According to PBEsol on HSE06 geometries, the (P_Si + Fᵢ) complex in alpha-quartz SiO₂ (charge +1, spin 1/2, about C1 symmetry, nucleus: O with 2 Si at 1.60 to 1.63 Å, 2.41 Å from the atom with the most spin) (remark: HSE06, which gave the structure, may spread the hole too far) has an isotropic ¹⁷O hyperfine coupling a of -6.12 MHz, an axial ¹⁷O hyperfine coupling b (A∥ = a + 2b) of -6.07 MHz, a quadrupole coupling eQVzz/h of ¹⁷O of -4.71 MHz and a net spin on the atom (in its Voronoi cell) of 0.036 electrons. At the PBEsol level, the Σ11 (113)[1-10] symmetric tilt grain boundary in CsCl-type RuAl (remark: not checked against measurements) shows a work of separation of 4.14 J/m². At the PBEsol level, carbon diffusing interstitially in ferroelectric orthorhombic HfO₂ (path: the lowest for long-range travel along one line, charge +4) (remark: a rival form or path lies close; not checked against measurements) shows a lowest principal value of the saddle's elastic dipole less the ground state's orientation average (positive if it expands the crystal) of -10.5 eV, a middle principal value of the saddle's elastic dipole less the ground state's orientation average (positive if it expands the crystal) of -7.0 eV and a highest principal value of the saddle's elastic dipole less the ground state's orientation average (positive if it expands the crystal) of 8.7 eV. According to transition-state theory on r²SCAN+rVV10, MoO2Cl2 adsorbed on a full inhibitor layer of butylphosphonic acid (bound by BuPO3H2 + OH* → PC4H10O3* + H2O; 4.5 per nm²), less one molecule per cell, on hydroxylated m-ZrO₂(-111) surface (4.5 bridging OH/nm²) (simulation cell cross-section 1.33 nm²) (remark: not checked against measurements; the reference layer relaxed to a lower form; with estimated vibrations) has a Arrhenius activation energy of molecular desorption (400 °C) of 0.95 eV, a log10 of the prefactor of molecular desorption in s⁻¹ (400 °C) of 18.7, a log10 of the rate constant of molecular desorption in s⁻¹ (250 °C) of 9.5, a log10 of the rate constant of molecular desorption in s⁻¹ (400 °C) of 11.5 and a log10 of the rate constant of molecular desorption in s⁻¹ (550 °C) of 12.8. At the HSE06 on r²SCAN+rVV10 geometries level, monoclinic (P21/c) HfO₂ where Y and Si occupy 12.5% and 6.25% of the cation sites and compensating vacancies occupy 3.12% of the O sites (fully relaxed, single Hf₂₆Y₄Si₂O₆₂ SQS) (remark: not checked against measurements) shows a computed band gap (counting any defect levels) of 5.35 eV. At the r²SCAN+rVV10 on rescaled rev-vdW-DF2 geometries level, substitutional Hf on one Si site 4.2 Å below the Si-terminated TaSi₂(10-12) surface (remark: the same calculation in rev-vdW-DF2 missed its lab check on pure metals) shows a substitution energy (Hf taken from solid Hf, Si returned to solid Si) of 1.60 eV. According to r²SCAN ΔSCF on r²SCAN+rVV10 geometries, a surface Ni atom (bonded to 4 Si, and to N of the adsorbate; 0.4 Å above the adsorbate-free surface's top heavy atom) beside reacted N2O (split into N2 (on Ni) and O (on Si)) on NiSi(010) (clean surface, Pnma indexing, b = shortest axis) (surface coverage 0.89 nm⁻²) (remark: its lab check passed, but had no case like this; the thin slab distorts; the surface is metastable, as it has a lower form; other products may be lower) has a core-level Ni 2p3/2 binding-energy shift (relative to the substrate's own line) of -0.64 eV, an initial-state part of the Ni 2p3/2 shift (relative to the substrate's own line) of -0.62 eV and a final-state (screening) part of the Ni 2p3/2 shift (relative to the substrate's own line) of -0.02 eV. According to rev-vdW-DF2 + harmonic transition-state theory, H penetration into Pt(111) (the most weakly bound atom of an adsorbed layer of 14.8 H atoms/nm² (7 per cell), with the others left on the surface, from its most stable site on the surface to that up to 2.15 Å deep, no tunneling) (remark: not checked against measurements) has a log10 of the rate constant in s⁻¹ (200 °C) of 3.1, a log10 of the rate constant in s⁻¹ (300 °C) of 4.9 and a log10 of the rate constant in s⁻¹ (400 °C) of 6.1. According to harmonic transition-state theory on rev-vdW-DF2, the reaction Ir(acac)3* → Ir(CH3C(O)CC(CH3)O)(acac)2* + H* on Ir(111) precovered with 15.5 Si per nm² (1.61 nm² cell, acac: acetylacetonate) (remark: this method missed its lab check on clean surfaces' barriers) has a log10 of the forward rate constant in s⁻¹ (200 °C) of 5.8, a log10 of the forward rate constant in s⁻¹ (300 °C) of 6.6, a log10 of the forward rate constant in s⁻¹ (400 °C) of 7.2 and a log10 of the reaction probability per collision from the gas (300 °C) of -6.8. At the PBE0-D3(BJ) on r²SCAN+rVV10 geometries level, the reaction Si-Si + HF → Si-F + H-Si of one molecule with one Si-Si bond in a-Si:H with C_H = 10 at.% (simulation cell: H₁₂Si₁₀₈) (reaction at one typical bond 2.36 Å long, with 4 Si around the attacked silicon and 4 Si around the outgoing one, whose remaining bonds lie 88°, 102° and 111° from the reacting bond) (remark: a learned potential made the glass) shows a computed gap of the cell at Γ (before the molecule comes) of 2.23 eV, a computed gap of the cell at Γ (with the molecule beside it, before it reacts) of 2.29 eV and a computed gap of the cell at Γ (in the product) of 1.81 eV. According to B2GP-PLYP-D3(BJ)//ωB97X-D3(BJ), the gas-phase ion-pair formation e⁻ + Si(SiMe3)F2 → Si(SiMe3)F⁺ + F⁻ + e⁻ (remark: not checked against measurements) has a thermochemical threshold energy at 0 K of 9.47 eV. According to harmonic transition-state theory on RPBE//rev-vdW-DF2, fluorine transfer from adsorbed SiF₂CH₃ to the Si-terminated (10-11) surface of hexagonal MoSi₂ to form adsorbed SiFCH₃ (remark: no saddle was found on the path) has a log10 of the forward rate constant in s⁻¹ (200 °C) of 10.9, a log10 of the forward rate constant in s⁻¹ (300 °C) of 11.4, a log10 of the forward rate constant in s⁻¹ (400 °C) of 11.7 and a log10 of the backward rate constant in s⁻¹ (300 °C, per site at unit coverages) of 11.6. According to B2GP-PLYP-D3(BJ)//ωB97X-D3(BJ), the gas-phase dissociation CF2ClCF2Cl → CF2ClCF2 + Cl (parent molecule: 1,2-dichlorotetrafluoroethane) (remark: not checked against measurements) has a bond dissociation energy at 0 K of 3.45 eV. At the LAK on r²SCAN geometries level, an In atom (neighbours O at 2.07, 2.10, 2.12 and 2.17 Å; nearest metal Ga at 2.99 Å; 2.06 Å from the defect) with the most spin in its sphere at an O vacancy (charge +1; the missing O was bonded to 3 In and 1 Ga; nearest metals In at 2.1 Å, In at 2.2 Å, In at 2.5 Å, Ga at 3.2 Å and Ga at 3.2 Å) in amorphous In-Ga oxide (In:Ga = 1:1) (remark: a learned potential made the glass; this form is never the stable one in HSE06) shows a net s spin on the atom (in its PAW sphere) of 0.072 electrons, a net p spin on the atom (in its PAW sphere) of 0.065 electrons and a net d spin on the atom (in its PAW sphere) of 0.006 electrons. At the ωB97X-D3(BJ) level, gaseous Nb(NMe2)5 (name: pentakis(dimethylamido)niobium) shows a shortest Nb-N distance (center to ligand) of 1.980 Å, a longest Nb-N distance (center to ligand) of 2.032 Å, a smallest N-Nb-N angle of 85 degrees and a largest N-Nb-N angle of 157 degrees. At the r2SCAN level, wurtzite AlN with 16.7% Mg and 16.7% Hf on the cation sublattice ((0001)-oriented film at -3% biaxial strain, single Al₃₂Mg₈Hf₈N₄₈ special quasirandom structure) (remark: the same calculation in HSE06 missed its lab check) shows a computed band gap (counting any defect levels) of 2.55 eV. According to RPBE//rev-vdW-DF2, the reaction Ru(dmpd)2* → Ru(CH3C(CH)CHC(CH2)CH3)(dmpd)* + H* on Ru(0001) precovered with 3.8 NH per nm² (1.59 nm² cell, dmpd: 2,4-dimethylpentadienyl) (remark: the barrier may be too low, as DFT didn't follow the whole path; the reactant is unbound in this method, so this means little) has an activation barrier from the adsorbed reactant of 1.00 eV. At the ωB97M-V//ωB97X-D3(BJ) level, the product complex of the gas-phase reaction Al(CH3CH(CH3)O)(CH3)2 + Si(OOH)(OSiH3)3 → Al(OOSi(OSiH3)3)(CH3)2 + CH3CH(CH3)OH (singlet; second reactant: a molecular model of a hydroperoxide; surface modeled: silica) (remark: not checked against measurements) shows an enthalpy at 298 K relative to the separated reactants of -131.4 kJ/mol. According to HSE06, Chevrel phase CaMo₆S₈ (r2SCAN-relaxed structure) has a ballistic conductance per area (across the (0001) plane) of 0.190 ×10¹⁵ S/m², a ballistic conductance per area (across the (10-10) plane) of 0.163 ×10¹⁵ S/m², a ballistic conductance per area (across the (11-20) plane) of 0.162 ×10¹⁵ S/m² and a ballistic conductance per area (across the (10-11) plane) of 0.180 ×10¹⁵ S/m². According to r2SCAN, W_In in InGaZnO₄ (P2/m, #10) (ordered cation arrangement, at the In site with 6 O nearest neighbours, mean distance 2.19 Å, net magnetization 1 μB in charge state +2 and 2 μB in charge state +1) (remark: one charge would lose its carrier to a band; from an extrapolated curve; such barriers missed their lab check, and real ones can be far lower) has a classical capture barrier from the configuration-coordinate curves (electron capture at charge +2) of 0.20 eV, a Marcus capture barrier (electron capture at charge +2) of 0.19 eV and a Marcus capture barrier (hole capture at charge +1) of 0.33 eV. At the ωB97M-V/SMD//B3LYP-D4 level, the third transition state in the aqueous cleavage of the Si-O bond of Si(OH)3-OSn(OH)3 (a cluster model of a silicate of Sn) by HF2⁻ (3 further explicit waters, etchant at 1 mol/L, associative path; at this point: 3 H transfers) shows a Si-O Wiberg bond order (bond to the leaving group) of 0.73, an intrinsic atomic orbital charge on the central Si of 1.90 e and an intrinsic atomic orbital charge on the leaving O of -1.01 e. According to PBE0-D3(BJ)/SMD//B3LYP-D4 with 12 explicit outer waters, the reaction [Ni(H₂O)₆]²⁺ + CH₃S⁻ ⇌ [Ni(CH₃S)(H₂O)₅]⁺ + H₂O in aqueous solution (ligand, in any protonation state: methanethiolate) (remark: the same calculation in ωB97M-V/SMD missed its lab check; the method's mean absolute error on like measurements is 2.2 log units; a structure keeps a stray imaginary mode) has a log10 of the binding constant at 25 °C of 7.3. At the scalar-relativistic r²SCAN level, a two-atom system of uncharged Ge and Cd in free space (lowest-lying electronic state obtained) (remark: the basis may hold a barely bound electron too tightly) shows an energy of the next electron configuration found above the lowest (0.35 Å apart) of 0.86 eV. According to r²SCAN+rVV10, one In atom on a free-standing 1H-MoSe₂ sheet with a MoSe3 vacancy complex cut from the top side, three Se neighbours of the missing Mo being absent (remark: this method missed its lab check) has a binding energy (at its deepest site, against the free atom, positive if bound) of 2.77 eV, an energy relative to the free atom (at the transition state for passing through) of -2.32 eV, an energy relative to bulk In (at its deepest site) of -0.12 eV, an energy relative to bulk In (at the transition state for passing through) of 0.33 eV, an energy relative to an adatom on the pristine sheet (at its deepest site) of -1.56 eV and an energy relative to an adatom on the pristine sheet (at the transition state for passing through) of -1.11 eV. According to r²SCAN-D4 on a saddle from the learned potential OrbMol-v2, the ligand-exchange pathway from RhCl(CO)₂ + Si₂H₆ to RhH(CO)₂ + SiH₃SiH₂Cl in the gas phase (remark: not checked against measurements; DFT didn't confirm this saddle) has a transition-state electronic energy relative to the separated reactants (singlet path, step 1 of 2) of -78.2 kJ/mol. At the ωB97M-V//ωB97X-D3(BJ) level, the gas-phase dissociation InMe2(SMe) → InMe(SMe) + CH3 (remark: not checked against measurements) shows a bond dissociation energy at 0 K of 2.71 eV. According to r²SCAN+rVV10, polar orthorhombic Hf₀.₅Zr₀.₅O₂ (space group 29) with a cation-site Si fraction of 6.25% ((001) film, -3% biaxial strain, Hf₁₅Zr₁₅Si₂O₆₄ SQS cell, single domain, axis 1 = long axis, axis 3 ∥ P (fluorite reference)) (remark: not checked against measurements; functionals disagree widely) has a piezoelectric constant d33,f of a clamped film (along its normal) of -0.23 pm/V. According to ωB97M(2)//PBE0-D3(BJ), the gas-phase reaction Y(NEtMe)3 → Y(NEtMe)2 + NEtMe (remark: not checked against measurements) has a bond dissociation enthalpy at 298 K of 343.8 kJ/mol. At the r²SCAN with HSE06 band edges level, Mn_Ta in B-Ta₂O₅ (remark: less sure for a partly filled d or f shell; the host's gap is unsure; this method missed its lab check) shows a transition level above valence band (-2/-3) of 3.42 eV and a transition level below conduction band (-2/-3) of 1.32 eV. At the HSE06 level, Fe_Al in zinc-blende AlAs (remark: a further charge may be stable; this method missed its lab check) shows a highest stable charge of 0.00 e and a lowest stable charge of -1 e. According to HSE06 on r²SCAN geometries, an H atom (of a hydroxyl; nearest O at 0.969 and 2.43 Å; its O has In at 2.13 Å (which has 5 O), In at 2.27 Å (6 O)) at interstitial H (charge -1; as a hydroxyl; nearest metals In at 2.6 Å, In at 2.7 Å, Zn at 2.8 Å, Ga at 2.8 Å and Zn at 3.2 Å) in a-In–Ga–Zn–O with cation ratio In:Ga:Zn = 2:1:1 (remark: such values missed their lab check, which had only other elements; a learned potential made the glass; it may ionize in a larger cell; metals trap two of the electrons, and in HSE06 such forms are almost never as stable as charge +1) has a quadrupole coupling C_Q of ²H of 0.296 MHz and a field-gradient asymmetry η of 0.07. According to rev-vdW-DF2 with HSE06 band edges, C_F in rhombohedral YOF (R-3m, #166) (μi = μi(pure element) for every species) (remark: not checked against measurements) has a formation energy with Fermi level in mid gap of 10.38 eV and a most stable charge with Fermi level in mid gap of 1 e.